First-principles data

At the transition-state theory on r²SCAN+rVV10 level, (dimethylamino)trimethylsilane adsorbed on β-Si3N4(0001) with surface group densities of 6.0 nm⁻² (OH) and 6.0 nm⁻² (NH) (1.50 nm² supercell) (remark: not checked against measurements; the slab has a lower form) shows a molecular desorption activation energy from the local Arrhenius slope at 250 °C of 0.87 eV, a log10 of the pre-exponential for desorption of the adsorbed molecule without reaction, in s⁻¹, at 250 °C of 17.7, a decadic logarithm of the molecular desorption rate constant in s⁻¹ at 150 °C of 7.4, a decadic logarithm of the molecular desorption rate constant in s⁻¹ at 250 °C of 9.4, a decadic logarithm of the molecular desorption rate constant in s⁻¹ at 350 °C of 10.7 and a decadic logarithm of the molecular desorption rate constant in s⁻¹ at 450 °C of 11.6.
At the PBEsol ΔSCF on r²SCAN+rVV10 geometries level, a Cl atom (bonded to Hf; one of 4 alike) of intact adsorbed HfCl4 on amorphous Al2O3 surface at a coverage of 7.2 F atoms per nm² (coverage 0.90 × 10¹⁴ cm⁻²) (remark: not checked against measurements; one small patch, and a learned potential made the glass; the surface is metastable, as it has a lower form; at best metastable, as a reacted form is lower) shows a Cl 2p3/2 XPS chemical shift referenced to the Cl atom bonded to Hf in the free HfCl4 molecule of -1.55 eV.
At the B2GP-PLYP-D3(BJ)//ωB97X-D3(BJ) level, the gas-phase dissociative ionization e⁻ + SiCl(NH3) → SiCl + NH3⁺ + 2 e⁻ (remark: not checked against measurements) shows a thermochemical threshold Eth(0 K) of 10.89 eV.
According to transition-state theory on r²SCAN+rVV10, the reaction O-H* + Ru(chd)(CO)3 → O-Ru(CO)3(chd·H)* (Ru(chd)(CO)3 = tricarbonyl(1,3-cyclohexadiene)ruthenium) at a full inhibitor layer of butylphosphonic acid (bound by BuPO3H2 + OH* → PC4H10O3* + H2O; 0.7 per nm²) on methylated amorphous SiO2 (a model of SiOCH), with 2.8 Si-CH3 and 1.4 OH per nm² (1.45 nm² cell, gas at 10 Pa) (remark: not checked against measurements; a higher saddle may lie on the way; an unconfirmed saddle; one patch of a glass that a learned potential made; the slab may have a lower form; with estimated vibrations) has a log10(A / s⁻¹) for the reaction from the adsorbed state at 250 °C of 11.5 and a log10 of the rate constant from the adsorbed state in s⁻¹ at 250 °C of -18.7.